Computed values

[GGA-PBEsol] CuNa2Cl3 (I4/mmm): GH = 15.07 GPa, modulus of elasticity (Hill average) = 39.17 GPa, stiffness matrix element C11 = 43.20 GPa, stiffness matrix element C12 = 21.89 GPa, stiffness matrix element C13 = 24.26 GPa
[PET-OMat-S (machine-learned potential)] HgAsP (P3m1) (remark: doubtful: it relaxed to a cell whose proportions differ from the given one's by over 8%): GH = 8.92 GPa, modulus of elasticity (Hill average) = 22.16 GPa, stiffness matrix element C11 = 73.70 GPa, stiffness matrix element C12 = 13.87 GPa, stiffness matrix element C13 = -0.09 GPa, stiffness matrix element C33 = 10.09 GPa